Calculated properties

crystal, case, method, remark, adsorbate binding energy Eb (more negative = stronger binding) [eV]
AlMe3 adsorbed on α-cristobalite SiO2(101) with 4.9 F per nm², "adsorbed without dissociation, 0.61/nm²", RPA+rSE@PBEsol//r²SCAN+rVV10, "not checked against measurements; counts from the monomer, though the vapour can be largely dimers", -0.46